GGA-PBEsol run on TiTa [P-3m1] finished: lattice parameter along the a axis = 2.878 angstrom, length of lattice vector c = 9.685 angstrom, calculated density = 10.94 g/cm³, average nearest-neighbor distance ⟨dNN⟩ = 2.850 angstrom, minimum Ti–neighbor distance d_min = 2.822 angstrom
GGA-PBEsol run on cubic Mo4InS8 [F-43m] (remark: doubtful) finished: density of states N(E) averaged over approximately EF ± 0.4 eV = 0.375 states/eV per atom, spin polarization around the Fermi energy = -16.72 %